Simulation summary

| crystal | symmetry | system | method | remark | Q at fixed vacancy concentration [eV] |
|---|---|---|---|---|---|
| RuSi | Pm-3m, No. 221 | Nb diffusing by the vacancy mechanism, on Si's site, paired with a vacancy of Si | PBEsol on r2SCAN geometries | the same calculation in r2SCAN missed its lab check; may not be converged with the cell's size | 3.76 |